Relaxed structures from a DFT study of Bi on Zn's site in MgZnSe2 (P-4m2)

They can include metastable forms and reference structures, such as a clean host or a free molecule. Learned potentials proposed many of the starting structures, and made any amorphous part.

A periodic cell (BiMg12Se24Zn11, charge +3), relaxed in r2SCAN+rVV10 with forces of up to 0.13 eV/Å left:
48
Lattice="-4.0806 -8.1612 -5.8158 4.0806 -8.1612 5.8158 -8.1612 4.0806 5.8158" pbc="T T T"
Zn -6.281 -6.127 -2.79
Se -2.091 -12.26 -1.53
Se -6.111 -8.17 -1.523
Se -6.086 -4.058 -1.536
Se -2.035 -8.301 -1.44
Se -2.03 -3.941 -1.435
Mg -8.161 -4.175 -0.091
Mg -8.146 -8.166 0.014
Mg -4.183 -8.165 0.099
Mg -4.171 -4.105 0.107
Se -0.208 -14.287 1.42
Se -7.955 -2.026 1.425
Se -4.074 -10.223 1.537
Se -0.028 -10.22 1.538
Se -8.147 -6.107 1.526
Se -4.039 -2.022 1.522
Se -0.019 -2.019 1.529
Se -4.074 -6.134 1.564
Se -0.022 -6.118 1.564
Zn -10.189 -6.265 2.804
Zn -6.141 -10.193 2.867
Zn -2.072 -10.173 2.909
Zn -6.117 -6.132 2.918
Zn -2.047 -6.103 2.946
Bi -10.197 -2.043 2.865
Zn -2.039 -2.061 2.952
Zn -5.95 -2.045 3.034
Se -6.11 -12.229 4.252
Se -6.135 -8.178 4.27
Se -2.029 -8.167 4.281
Se 2.006 -8.146 4.277
Se -6.118 -4.097 4.293
Se -2.054 -4.078 4.297
Se -6.102 0.016 4.288
Mg -8.179 -8.058 5.711
Mg -4.085 -8.042 5.709
Mg -0.019 -8.155 5.812
Mg -4.073 -4.066 5.825
Mg -0.04 -4.076 5.822
Mg -8.047 -4.059 5.91
Mg -8.037 -0.017 5.906
Se -4.067 -6.123 7.343
Se -0.009 -6.125 7.329
Se -4.095 -2.035 7.339
Zn -6.111 -5.987 8.617
Zn -2.04 -6.116 8.725
Zn -6.11 -2.036 8.698
Mg -4.08 -4.182 11.511

A periodic cell (BiMg12Se24Zn11, charge +1), relaxed in r2SCAN+rVV10:
48
Lattice="-4.0806 -8.1612 -5.8158 4.0806 -8.1612 5.8158 -8.1612 4.0806 5.8158" pbc="T T T"
Zn -6.253 -6.129 -2.902
Se -2.081 -12.274 -1.556
Se -6.087 -4.089 -1.566
Se -6.118 -8.14 -1.519
Se -2.043 -3.795 -1.354
Se -2.043 -8.43 -1.336
Mg -8.133 -4.133 -0.085
Mg -8.161 -8.144 0
Mg -4.157 -8.183 0.087
Mg -4.154 -4.033 0.077
Se -0.273 -14.274 1.324
Se -7.865 -2.017 1.333
Se -4.104 -10.236 1.547
Se -0.008 -10.249 1.523
Se -8.138 -6.099 1.518
Se -4.069 -6.103 1.524
Se -0.001 -6.105 1.492
Se -4.017 -1.986 1.546
Se 0.028 -1.97 1.549
Zn -6.143 -10.206 2.901
Zn -2.057 -10.195 2.891
Zn -10.17 -6.217 2.86
Zn -6.102 -6.108 2.905
Zn -2.02 -6.092 2.886
Bi -10.195 -2.037 2.904
Zn -1.997 -2.025 2.934
Zn -5.988 -2.012 2.97
Se -2.009 -8.142 4.232
Se -6.13 -12.235 4.288
Se -6.115 -8.156 4.268
Se 1.993 -8.113 4.256
Se -6.116 -4.07 4.286
Se -2.039 -4.071 4.278
Se -6.129 0.03 4.303
Mg -8.189 -8.096 5.704
Mg -4.043 -8.071 5.718
Mg -0.02 -8.144 5.806
Mg -4.068 -4.062 5.803
Mg -0.016 -4.079 5.807
Mg -8.083 -4.106 5.884
Mg -8.096 0.059 5.893
Se -4.104 -6.108 7.324
Se -0.079 -6.114 7.324
Se -4.079 -2.027 7.321
Zn -2.085 -6.107 8.72
Zn -6.14 -6.002 8.661
Zn -6.119 -2.031 8.676
Mg -4.124 -4.135 11.533

A periodic cell (BiMg12Se24Zn11, charge -1), relaxed in r2SCAN+rVV10 with forces of up to 0.12 eV/Å left:
48
Lattice="-4.0806 -8.1612 -5.8158 4.0806 -8.1612 5.8158 -8.1612 4.0806 5.8158" pbc="T T T"
Zn -6.263 -6.218 -2.88
Zn -1.973 -10.232 -2.778
Se -6.107 -4.134 -1.593
Se -1.941 -12.256 -1.471
Se -2.028 -8.257 -1.493
Se -6.125 -8.203 -1.469
Se -2.052 -3.569 -1.27
Mg -8.142 -4.176 -0.073
Mg -4.008 -12.277 -0.003
Mg -4.014 -8.212 -0.015
Mg -0.037 -8.197 -0.034
Mg -4.151 -4.03 0.044
Mg -0.092 -0.134 -0.05
Mg 0.015 -4.076 0.072
Se -0.394 -14.391 1.329
Se -7.676 -2.124 1.281
Se -4.116 -10.244 1.525
Se -0.064 -10.177 1.545
Se -8.162 -6.145 1.506
Se -4.036 -6.119 1.474
Se 0.008 -6.147 1.506
Se 0.105 -2.058 1.587
Se -3.985 -2.006 1.592
Bi -10.162 -1.313 2.397
Zn 1.98 -9.997 2.841
Zn -6.091 -6.108 2.813
Zn -6.166 -10.225 2.862
Zn -2.097 -10.171 2.927
Zn -2.016 -6.139 2.898
Zn 2.031 -6.036 2.918
Zn -1.934 -2.047 2.918
Zn -5.969 -2.079 3.003
Se -6.13 -8.153 4.15
Se -6.166 -12.23 4.313
Se -2.137 -8.135 4.304
Se 1.95 -8.036 4.276
Se -6.089 -4.138 4.308
Se -1.978 -4.101 4.286
Se -6.148 -0.007 4.312
Mg -0.083 -8.176 5.813
Mg -4.028 -4.108 5.788
Mg -4.095 -0.026 5.832
Mg -7.984 -8.183 5.898
Mg -4.26 -8.173 5.868
Se -4.119 -2.079 7.31
Se -4.106 -6.091 7.355
Se -0.115 -6.143 7.356
Zn -2.104 -6.11 8.748

A periodic cell (BiMg12Se24Zn11, charge -3), relaxed in r2SCAN+rVV10 with forces of up to 0.21 eV/Å left:
48
Lattice="-4.0806 -8.1612 -5.8158 4.0806 -8.1612 5.8158 -8.1612 4.0806 5.8158" pbc="T T T"
Zn -6.391 -6.148 -2.703
Se -1.884 -12.217 -1.538
Se -6.108 -8.179 -1.355
Se -1.969 -8.19 -1.371
Se -6.296 -4.093 -1.424
Se -2.119 -3.958 -1.337
Mg -8.519 -3.866 0.043
Mg -3.867 -12.377 0.056
Mg -3.972 -8.167 0.07
Mg 0.017 -8.21 0.09
Mg -8.191 -8.094 0.094
Mg -4.172 -3.956 0.054
Mg -0.115 -3.995 0.108
Mg -12.067 -3.948 0.071
Se -0.871 -14.233 1.248
Se -7.329 -2.002 1.314
Se -4.067 -10.276 1.505
Se -8.187 -5.98 1.471
Se -3.999 -6.046 1.506
Se -0.026 -10.262 1.579
Se 0.055 -6.105 1.562
Bi -10.228 -1.985 1.624
Se 0.127 -1.948 1.601
Se -3.873 -2.013 1.71
Zn -6.107 -5.991 2.741
Zn -6.151 -10.247 2.829
Zn -1.981 -6.134 2.934
Zn -2.066 -10.254 2.953
Zn 1.967 -10.227 3.024
Zn 2.072 -6.127 2.988
Zn -10.107 -6.04 3.038
Zn -1.839 -2.023 3.011
Zn -5.874 -2.006 3.173
Se -6.234 -12.365 4.046
Se -6.124 -8.071 3.968
Se -2.088 -8.16 4.286
Se 2.068 -8.171 4.321
Se -6.061 -4.127 4.371
Se -1.897 -4.11 4.37
Se -6.176 0.049 4.437
Mg -4.336 -8.332 5.78
Mg -0.009 -8.245 5.833
Mg -3.992 -4.171 5.838
Mg -7.869 -8.243 5.859
Se -4.273 -6.241 7.26
Se -4.125 -2.075 7.277
Se -0.211 -6.24 7.375
Zn -2.277 -6.274 8.608

A periodic cell (BiMg12Se24Zn11, charge -2, atomic moments summing to 0.7 μB), relaxed in r2SCAN+rVV10 with forces of up to 0.12 eV/Å left:
48
Lattice="-4.0806 -8.1612 -5.8158 4.0806 -8.1612 5.8158 -8.1612 4.0806 5.8158" pbc="T T T"
Zn -1.958 -10.122 -2.77
Zn -6.385 -6.167 -2.769
Se -1.942 -12.219 -1.518
Se -6.243 -4.114 -1.493
Se -6.124 -8.181 -1.403
Se -2.006 -8.151 -1.42
Se -2.088 -4.034 -1.44
Mg -3.958 -12.313 0.032
Mg -4.007 -8.155 0.041
Mg -0.007 -8.184 0.047
Mg -4.133 -3.991 -0.006
Mg -0.086 -4.034 0.04
Mg -0.037 -0.012 0.013
Mg -8.18 -8.112 0.087
Mg -8.338 -3.961 0.081
Se -7.263 -1.946 1.193
Se -0.708 -14.303 1.283
Se -4.105 -10.24 1.516
Se -4.036 -6.052 1.494
Se 0.045 -6.098 1.53
Se -8.153 -6.039 1.531
Se -0.056 -10.225 1.562
Bi -10.11 -1.964 1.636
Se -3.847 -2.023 1.632
Se 0.131 -2.011 1.578
Zn -6.081 -6.023 2.82
Zn -6.16 -10.211 2.86
Zn -2.096 -10.226 2.945
Zn -1.996 -6.099 2.879
Zn 1.942 -10.243 2.989
Zn 2.038 -6.112 2.977
Zn -1.844 -2.025 2.981
Zn -5.837 -1.994 3.101
Se -6.128 -8.095 4.104
Se -6.214 -12.26 4.212
Se -2.099 -8.111 4.234
Se 1.963 -8.178 4.289
Se -6.075 -4.082 4.347
Se -1.947 -4.094 4.334
Se -6.139 0.055 4.39
Mg -4.222 -8.159 5.807
Mg -0.092 -8.218 5.835
Mg -4.015 -4.106 5.829
Mg -7.987 -8.197 5.879
Se -4.217 -6.128 7.334
Se -4.126 -2.053 7.325
Se -0.198 -6.183 7.366
Zn -2.214 -6.153 8.698

A periodic cell (BiMg12Se24Zn11, atomic moments summing to 0.6 μB), relaxed in r2SCAN+rVV10:
48
Lattice="-4.0806 -8.1612 -5.8158 4.0806 -8.1612 5.8158 -8.1612 4.0806 5.8158" pbc="T T T"
Zn -6.293 -6.191 -2.882
Se -2.054 -12.213 -1.552
Se -6.097 -4.126 -1.585
Se -6.123 -8.184 -1.487
Se -2.019 -8.178 -1.518
Se -2.065 -3.643 -1.235
Mg -8.13 -4.185 -0.072
Mg -4.037 -8.181 -0.016
Mg 0.05 -4.056 0.096
Mg -4.185 -4.045 0.097
Se -0.391 -14.349 1.32
Se -7.724 -2.11 1.307
Se -4.099 -10.219 1.518
Se -0.033 -10.227 1.511
Se -8.132 -6.148 1.529
Se -4.063 -6.136 1.516
Se 0.006 -6.143 1.498
Se -3.991 -1.999 1.586
Se 0.074 -2.012 1.573
Bi -10.187 -1.431 2.512
Zn -6.129 -10.216 2.893
Zn -2.068 -10.209 2.891
Zn 1.97 -10.032 2.878
Zn -6.09 -6.143 2.896
Zn -2.015 -6.115 2.884
Zn -1.954 -2.048 2.933
Zn -10.144 -6.086 2.953
Zn -5.96 -2.068 3.004
Se -2.028 -8.155 4.239
Se -6.14 -12.248 4.3
Se -6.118 -8.188 4.277
Se 1.975 -8.053 4.263
Se -6.089 -4.125 4.314
Se -2.02 -4.1 4.289
Se -6.136 -0.007 4.32
Mg 4.017 -8.26 5.742
Mg -8.178 -8.162 5.772
Mg -4.057 -8.162 5.769
Mg -0.037 -8.166 5.821
Mg -8.17 -4.111 5.795
Mg -4.048 -4.121 5.826
Mg 0.015 -4.097 5.815
Mg -4.081 -0.029 5.838
Se -0.128 -6.13 7.345
Se -4.084 -2.074 7.337
Se -4.14 -6.159 7.356
Zn -2.123 -6.132 8.74
Zn -6.126 -1.972 8.701

A periodic cell (BiMg12Se24Zn11, charge +2, atomic moments summing to 0.7 μB), relaxed in r2SCAN+rVV10 with forces of up to 0.11 eV/Å left:
48
Lattice="-4.0806 -8.1612 -5.8158 4.0806 -8.1612 5.8158 -8.1612 4.0806 5.8158" pbc="T T T"
Zn -6.264 -6.135 -2.844
Se -2.083 -12.283 -1.531
Se -6.117 -8.165 -1.518
Se -6.086 -4.08 -1.546
Se -2.04 -8.401 -1.372
Se -2.036 -3.867 -1.378
Mg -8.15 -4.171 -0.087
Mg -8.156 -8.168 0.006
Mg -4.176 -8.182 0.1
Mg -4.165 -4.08 0.097
Se -0.244 -14.291 1.368
Se -7.898 -2.038 1.375
Se -4.09 -10.239 1.543
Se -0.02 -10.245 1.537
Se -8.143 -6.119 1.523
Se -4.07 -6.127 1.549
Se -0.007 -6.125 1.539
Se -4.031 -2.013 1.534
Se 0.001 -2.009 1.543
Zn -10.181 -6.262 2.832
Zn -6.143 -10.212 2.886
Zn -2.066 -10.19 2.907
Zn -6.11 -6.129 2.912
Zn -2.033 -6.109 2.924
Bi -10.193 -2.055 2.891
Zn -2.021 -2.054 2.944
Zn -5.969 -2.042 3.008
Se -6.121 -12.243 4.272
Se -6.125 -8.176 4.267
Se -2.019 -8.162 4.267
Se 2.001 -8.143 4.278
Se -6.121 -4.096 4.296
Se -2.05 -4.083 4.294
Se -6.117 0.013 4.297
Mg -8.177 -8.085 5.713
Mg -4.071 -8.069 5.72
Mg -0.018 -8.156 5.815
Mg -4.075 -4.076 5.818
Mg -0.03 -4.085 5.817
Mg -8.065 -4.093 5.907
Mg -8.062 0.005 5.905
Se -4.084 -6.126 7.337
Se -0.042 -6.126 7.329
Se -4.086 -2.042 7.33
Zn -6.124 -6.007 8.645
Zn -2.058 -6.121 8.722
Zn -6.109 -2.048 8.695
Mg -4.097 -4.173 11.529

A periodic cell (BiMg12Se24Zn11, charge -2, atomic moments summing to 0.7 μB), relaxed in r2SCAN+rVV10 with forces of up to 0.11 eV/Å left:
48
Lattice="-4.0806 -8.1612 -5.8158 4.0806 -8.1612 5.8158 -8.1612 4.0806 5.8158" pbc="T T T"
Zn -1.966 -10.125 -2.786
Zn -6.399 -6.157 -2.738
Se -1.946 -12.212 -1.528
Se -6.247 -4.11 -1.46
Se -6.115 -8.183 -1.396
Se -1.987 -8.138 -1.444
Se -2.101 -4.035 -1.404
Mg -3.943 -12.328 0.046
Mg -3.985 -8.153 0.032
Mg -12.199 -4.06 0.044
Mg -4.138 -4.006 0.031
Mg -0.003 -8.179 0.051
Mg -8.177 -8.124 0.086
Mg -8.371 -3.988 0.084
Mg -0.094 -4.032 0.061
Se -0.804 -14.278 1.243
Se -7.358 -1.99 1.26
Se -4.077 -10.239 1.511
Se -8.143 -6.06 1.542
Se -4.027 -6.077 1.525
Se 0.053 -6.103 1.547
Se -0.056 -10.218 1.571
Bi -10.208 -2.009 1.63
Se -3.88 -2.026 1.649
Se 0.111 -2.004 1.588
Zn -6.135 -10.236 2.847
Zn -6.077 -6.067 2.849
Zn -1.982 -6.107 2.906
Zn 1.933 -10.257 3.014
Zn -2.087 -10.237 2.96
Zn 2.058 -6.124 2.984
Zn -1.87 -2.033 2.988
Zn -5.864 -2.011 3.116
Se -6.11 -8.142 4.14
Se -6.197 -12.297 4.173
Se 2.023 -8.189 4.293
Se -2.049 -8.129 4.26
Se -6.069 -4.107 4.359
Se -1.942 -4.099 4.352
Se -6.149 0.037 4.406
Mg -4.163 -8.185 5.803
Mg -0.016 -8.213 5.843
Mg -4.012 -4.13 5.844
Mg -8.014 -8.181 5.879
Se -4.24 -6.165 7.331
Se -4.11 -2.065 7.325
Se -0.21 -6.194 7.379
Zn -2.238 -6.196 8.685

A periodic cell (BiMg12Se24Zn11, charge -2, atomic moments summing to 0.6 μB), relaxed in r2SCAN+rVV10 with forces of up to 0.13 eV/Å left:
48
Lattice="-4.0806 -8.1612 -5.8158 4.0806 -8.1612 5.8158 -8.1612 4.0806 5.8158" pbc="T T T"
Zn -6.361 -6.189 -2.755
Zn -1.936 -10.166 -2.731
Se -1.925 -12.263 -1.477
Se -6.225 -4.129 -1.482
Se -6.118 -8.199 -1.376
Se -2.013 -8.2 -1.381
Se -2.063 -4.051 -1.427
Mg -4.115 -4.008 0.001
Mg -0.069 -0.052 0.028
Mg -3.954 -12.337 0.052
Mg -4.011 -8.185 0.075
Mg -0.006 -8.214 0.068
Mg -8.167 -8.123 0.119
Mg -0.059 -4.062 0.054
Mg -8.296 -3.946 0.115
Se -7.175 -1.914 1.169
Se -0.612 -14.343 1.357
Se -4.103 -10.271 1.543
Se -4.032 -6.064 1.501
Se 0.054 -6.122 1.545
Se -8.146 -6.039 1.55
Se -0.034 -10.253 1.584
Se 0.16 -2.045 1.6
Se -3.81 -2.054 1.655
Bi -10.012 -1.937 1.691
Zn -6.072 -6.028 2.829
Zn -6.152 -10.232 2.889
Zn -1.993 -6.101 2.881
Zn 1.968 -10.252 3.004
Zn -2.085 -10.236 2.957
Zn 2.04 -6.142 3.001
Zn -1.811 -2.036 3.004
Zn -5.809 -2.012 3.118
Se -6.128 -8.098 4.108
Se -2.11 -8.113 4.228
Se -6.203 -12.26 4.272
Se 1.935 -8.196 4.327
Se -6.073 -4.093 4.365
Se -1.936 -4.109 4.351
Se -6.114 0.038 4.41
Mg -4.236 -8.146 5.822
Mg -4.008 -4.11 5.844
Mg -0.143 -8.259 5.869
Mg -7.958 -8.236 5.909
Se -0.172 -6.206 7.388
Se -4.183 -6.12 7.369
Se -4.119 -2.068 7.354
Zn -2.178 -6.148 8.741

A periodic cell (BiMg24Se48Zn23, charge +1), relaxed in r2SCAN+rVV10:
96
Lattice="0 8.1612 11.6317 8.1612 -12.2419 0 8.1612 12.2419 0" pbc="T T T"
Mg 8.164 -4.076 -0.001
Mg 8.176 -0.006 0.009
Mg 12.233 -0.008 0.008
Mg 8.157 8.152 -0.001
Se 7.907 -10.193 1.341
Se 4.333 2.048 1.344
Se 8.165 -6.121 1.529
Se 4.082 -2.053 1.529
Se 8.157 -2.042 1.529
Se 12.241 -2.043 1.533
Se 8.213 2.043 1.514
Se 12.199 2.046 1.507
Se 4.076 6.125 1.523
Se 8.157 6.109 1.518
Se 12.245 6.114 1.515
Se 8.16 10.191 1.538
Zn 6.114 -6.112 2.895
Zn 10.201 -5.953 2.87
Zn 6.126 -2.048 2.911
Zn 10.199 -1.999 2.899
Zn 6.249 2.041 2.944
Zn 10.207 2.035 2.927
Zn 14.159 2.041 2.942
Bi 2.036 2.054 2.921
Zn 6.123 6.125 2.896
Zn 10.2 6.071 2.883
Zn 10.203 10.036 2.872
Zn 6.11 10.19 2.917
Se 6.12 -4.083 4.286
Se 10.197 -4.001 4.312
Se 6.12 0 4.291
Se 10.203 0.01 4.303
Se 14.284 -0.001 4.29
Se 6.122 4.084 4.287
Se 10.203 4.063 4.289
Se 14.29 4.086 4.279
Se 10.196 8.071 4.299
Se 6.119 8.151 4.291
Se 2.039 4.393 4.47
Se 10.198 11.95 4.462
Mg 8.148 -4.069 5.818
Mg 8.164 -0.002 5.82
Mg 12.238 -0.002 5.822
Mg 8.17 4.074 5.813
Mg 12.239 4.076 5.809
Mg 8.154 8.137 5.819
Mg 12.243 8.135 5.813
Mg 4.083 8.175 5.821
Mg 4.15 -0.044 5.898
Mg 4.154 4.141 5.895
Mg 16.252 4.139 5.893
Mg 8.089 12.202 5.902
Se 8.162 -2.036 7.344
Se 8.161 2.04 7.335
Se 12.242 2.04 7.331
Se 4.072 2.053 7.324
Se 8.169 6.1 7.342
Se 12.239 6.101 7.34
Se 4.082 10.206 7.35
Se 8.179 14.296 7.329
Se 8.158 -6.074 7.384
Se 4.1 6.173 7.387
Se 12.246 10.149 7.369
Se 8.149 10.154 7.373
Zn 6.13 -2.053 8.723
Zn 10.2 -2.035 8.709
Zn 6.119 2.056 8.701
Zn 10.202 2.057 8.705
Zn 2.049 6.117 8.743
Zn 6.156 6.113 8.737
Zn 10.205 6.11 8.728
Zn 14.262 6.117 8.726
Zn 6.109 10.188 8.734
Zn 10.199 10.186 8.74
Zn 6.126 14.302 8.696
Zn 10.207 14.287 8.734
Se 6.083 0.012 10.064
Se 10.196 0.007 10.089
Se 2.041 4.078 10.115
Se 6.127 4.072 10.108
Se 10.203 4.075 10.112
Se 14.286 4.074 10.101
Se 6.156 8.147 10.1
Se 10.204 8.144 10.111
Se 2.039 8.173 10.108
Se 14.25 8.154 10.096
Se 10.198 12.243 10.092
Se 6.154 12.262 10.063
Mg 8.124 0.084 11.54
Mg 4.108 12.325 11.539
Mg 4.088 4.069 11.628
Mg 12.247 4.087 11.627
Mg 4.107 8.08 11.563
Mg 16.293 8.08 11.565
Mg 8.163 12.242 11.619
Mg 12.232 12.247 11.618

A periodic cell (BiMg24Se48Zn23, charge -1), relaxed in r2SCAN+rVV10:
96
Lattice="0 8.1612 11.6317 8.1612 -12.2419 0 8.1612 12.2419 0" pbc="T T T"
Mg 8.168 0.035 -0.001
Mg 12.248 0.034 0.005
Mg 8.167 8.143 -0.001
Mg 8.332 -8.129 0.07
Mg 3.914 4.121 0.056
Se 4.564 1.973 1.232
Se 7.742 -10.271 1.28
Se 8.151 -6.03 1.531
Se 4.071 -2.094 1.545
Se 8.164 -1.997 1.519
Se 12.249 -1.997 1.527
Se 8.246 2.065 1.524
Se 12.188 2.067 1.526
Se 8.167 6.1 1.518
Se 12.245 6.107 1.513
Se 4.101 6.212 1.531
Se 8.183 10.142 1.562
Bi 2.077 2.752 2.392
Zn 6.115 -6.093 2.893
Zn 10.202 -5.874 2.873
Zn 6.122 -2.034 2.896
Zn 10.205 -1.908 2.894
Zn 10.215 2.079 2.933
Zn 6.13 6.141 2.903
Zn 10.206 6.091 2.894
Zn 6.129 10.208 2.915
Zn 6.258 1.997 2.955
Zn 14.168 2.001 2.964
Zn 10.214 10.135 3.007
Se 6.115 -4.07 4.295
Se 10.196 -3.882 4.311
Se 6.131 -0.025 4.319
Se 14.279 -0.02 4.333
Se 10.205 0.068 4.328
Se 6.108 4.081 4.273
Se 10.207 4.093 4.308
Se 14.305 4.091 4.266
Se 10.208 8.067 4.321
Se 6.13 8.165 4.307
Se 10.206 12.082 4.347
Se 2.045 4.612 4.552
Mg 8.154 -4.069 5.812
Mg 4.036 -0.047 5.806
Mg 8.162 0 5.844
Mg 8.148 4.105 5.794
Mg 12.266 4.115 5.792
Mg 4.078 8.172 5.815
Mg 8.169 8.191 5.835
Mg 12.244 8.19 5.834
Mg 8.217 12.193 5.808
Mg 12.244 0.001 5.851
Mg 4.126 4.113 5.878
Mg 16.283 4.122 5.872
Se 4.088 2.027 7.323
Se 8.146 2.075 7.312
Se 12.273 2.083 7.306
Se 8.189 6.127 7.326
Se 12.238 6.13 7.334
Se 8.18 14.274 7.311
Se 8.157 -6.078 7.38
Se 8.151 -2.045 7.352
Se 4.114 6.163 7.383
Se 4.093 10.198 7.358
Se 8.133 10.2 7.394
Se 12.27 10.2 7.392
Zn 10.211 2.095 8.645
Zn 10.2 -2.038 8.702
Zn 6.12 2.028 8.721
Zn 2.056 6.132 8.739
Zn 6.174 6.13 8.714
Zn 10.215 6.141 8.73
Zn 14.267 6.142 8.718
Zn 10.202 10.218 8.716
Zn 6.147 14.284 8.704
Zn 10.21 14.283 8.703
Zn 6.138 -1.998 8.777
Zn 6.105 10.245 8.781
Se 10.197 0.05 9.972
Se 6.207 0.045 10.14
Se 2.051 4.077 10.103
Se 6.13 4.088 10.089
Se 10.216 4.097 10.098
Se 14.301 4.093 10.082
Se 6.158 8.144 10.082
Se 2.04 8.175 10.125
Se 10.211 8.175 10.11
Se 14.262 8.158 10.097
Se 6.041 12.304 10.125
Se 10.203 12.257 10.111
Mg 4.099 4.063 11.623
Mg 8.165 4.133 11.61
Mg 12.27 4.136 11.612
Mg 4.117 8.035 11.586
Mg 8.118 12.241 11.599
Mg 12.283 12.244 11.601
Mg 8.135 20.279 11.605

A periodic cell (BiMg24Se48Zn23, atomic moments summing to 0.6 μB), relaxed in r2SCAN+rVV10:
96
Lattice="0 8.1612 11.6317 8.1612 -12.2419 0 8.1612 12.2419 0" pbc="T T T"
Mg 8.164 -4.054 0.005
Mg 12.255 -4.063 0.012
Mg 8.178 0.026 0.007
Mg 12.232 0.022 0.013
Mg 8.164 8.155 0.008
Se 7.766 -10.238 1.289
Se 4.491 1.995 1.291
Se 8.168 -6.095 1.535
Se 4.09 -2.069 1.539
Se 8.162 -2.011 1.527
Se 12.241 -2.016 1.534
Se 8.233 2.061 1.53
Se 12.178 2.064 1.53
Se 4.076 6.137 1.545
Se 8.164 6.115 1.533
Se 12.252 6.119 1.524
Se 8.17 10.175 1.551
Bi 2.048 2.649 2.537
Zn 6.121 -6.106 2.905
Zn 10.198 -5.895 2.912
Zn 6.129 -2.038 2.916
Zn 10.199 -1.923 2.902
Zn 10.204 2.079 2.947
Zn 6.125 6.13 2.918
Zn 10.209 6.121 2.905
Zn 6.119 10.207 2.916
Zn 10.215 10.19 2.949
Zn 6.267 2.019 2.976
Zn 14.146 2.02 2.969
Se 6.125 -4.077 4.298
Se 10.193 -3.909 4.321
Se 2.05 -0.044 4.282
Se 6.136 -0.014 4.32
Se 14.277 -0.007 4.32
Se 10.204 0.062 4.33
Se 6.118 4.083 4.301
Se 10.204 4.106 4.308
Se 14.289 4.088 4.289
Se 10.21 8.133 4.295
Se 6.118 8.164 4.303
Se 2.039 4.568 4.604
Mg 8.152 -4.056 5.835
Mg 4.048 -0.011 5.798
Mg 8.165 0.007 5.85
Mg 12.244 0.015 5.849
Mg 8.166 4.092 5.82
Mg 12.243 4.096 5.817
Mg 4.079 8.191 5.83
Mg 8.17 8.175 5.817
Mg 12.241 8.172 5.821
Mg 8.206 12.234 5.794
Mg 4.155 4.143 5.92
Mg 16.243 4.146 5.916
Se 4.073 2.043 7.325
Se 8.167 2.062 7.347
Se 12.247 2.068 7.346
Se 8.187 6.126 7.335
Se 12.228 6.126 7.339
Se 8.159 10.21 7.343
Se 12.246 10.208 7.344
Se 8.181 14.287 7.32
Se 8.143 -6.058 7.408
Se 8.16 -2.026 7.37
Se 4.116 6.189 7.407
Se 4.08 10.221 7.369
Zn 6.109 -2.012 8.731
Zn 10.201 -2.028 8.738
Zn 6.111 2.068 8.698
Zn 10.208 2.066 8.724
Zn 2.052 6.131 8.75
Zn 6.179 6.134 8.732
Zn 10.21 6.131 8.741
Zn 14.243 6.142 8.739
Zn 6.13 10.223 8.726
Zn 10.202 10.211 8.709
Zn 6.146 14.314 8.699
Zn 10.205 14.292 8.723
Se 6.093 0.048 10.075
Se 10.199 0.022 10.105
Se 2.048 4.083 10.114
Se 6.135 4.089 10.107
Se 10.209 4.091 10.125
Se 14.286 4.093 10.107
Se 2.043 8.178 10.132
Se 6.172 8.165 10.082
Se 10.207 8.176 10.104
Se 14.24 8.177 10.092
Se 6.145 12.29 10.069
Se 10.2 12.253 10.097
Mg 8.132 0.057 11.585
Mg 4.096 4.073 11.63
Mg 4.13 8.054 11.57
Mg 4.107 12.291 11.588
Mg 8.16 12.252 11.624
Mg 12.236 12.251 11.623
Mg 8.122 20.299 11.578
